Calculated properties

Q: What does HSE06 ΔSCF on r2SCAN geometries give for interstitial H neighboring S-site F in molybdenite (molybdenum disulfide) (P6₃/mmc, No. 194) (2H polytype, at the measured lattice, charge 0, atom: Mo with 1 H at 1.64 Å and 5 S at 2.38 to 2.39 Å, 1.6 Å from the defect) (remark: such values missed their lab check, which had only other elements)?
A: The Mo 3d binding energy shift with respect to the pristine bulk is -0.52 eV.

Q: What does LAK ΔSCF on r2SCAN geometries give for a Mo atom (bonded to 2 O at 2.10 to 2.28 Å, 1 N at 2.11 Å and 4 Mo at 2.77 to 3.27 Å; bonded to the added N; in the electrode's outer plane) at interstitial N (1.3 Å outside the electrode's outer plane) in a stack of amorphous Al₂O₃ film with Mo(110) top and bottom electrodes and 6.2 × 10¹⁴ cm⁻² of extra oxygen (remark: atoms' shifts narrowly missed their lab check; one small model of the interface; the stack has a lower, rebuilt form; includes a wider rearrangement of the stack)?
A: The change in the same atom's Mo 3d binding energy on introducing the defect is 0.47 eV.